Computed values

oxygen on a monolayer of Al on Rh on Al(111) at +2% strain
functional: HSE06 (VASP, free layers: 2, k points: 12, layers: 4)
E_ads(O) at 1/4 ML: -4.28 eV
ΔWF at 1/4 ML coverage: 0.30 eV

a Σ3(112) grain boundary in Ir with Cl in hole 1
functional: LDA (SIESTA, on a learned potential's structure, single-ζ)
GB resistance-area product (RA): 0.877 fΩ m²

(11-23) GB in Ru with S and O interstitials at sites 1 and 2 respectively
functional: r2SCAN (our DFT code, on a learned potential's structure, cutoff ev: 500, mesh ang: 28, transmission mesh ang: 130)
GB resistance-area product (RA): 0.823 fΩ m²

Sb dopant occupying void site 1, surrounded by 4 Ti and 5 Si atoms, in the film of amorphous-Ti0.50Si0.50-on-Si contact sample 23
functional: r2SCAN (our DFT code, unrelaxed, spin orbit: False)
segregation energy ΔE_seg vs. bulk: 0.2 eV
change in electron barrier height (ΔΦB,n): -0.171 eV

O_ads on Ru(0001) (O2 dose 30 L, dosing temperature 400 K)
functional: the mean of r2SCAN and BEEF-vdW
adsorption energy of the last O atoms added: -1.92 eV
integral adsorption energy per O atom: -2.39 eV

oxygen adsorbed on a single atomic layer of ruthenium on platinum (111)
functional: BEEF-vdW (Quantum ESPRESSO, free layers: 2, k points: 12, layers: 4)
E_ads(O) at 1/4 ML: -2.99 eV

a-Ti0.50(Si,Ge)0.50/Si0.5Ge0.5 contact sample #17 with Si-site C (plane 1, site #1, neighbors 1 × Ti, 1 × Ge, 3 × Si)
functional: HSE06+SOC
segregation energy ΔE_seg vs. bulk: -0.63 eV
change in electron barrier height (ΔΦB,n): 0.240 eV

Ga for Si in plane 3 (site 4, with 4 Si as neighbours) at a contact of amorphous Ti0.33Si0.67 on Si, sample 2
functional: r²SCAN
dopant-induced volume change ΔV: -2.25 Å³
energy change remaining after removal of the dopant: -9e-05 eV
residual volume change after dopant removal (absolute value): 0.40 Å³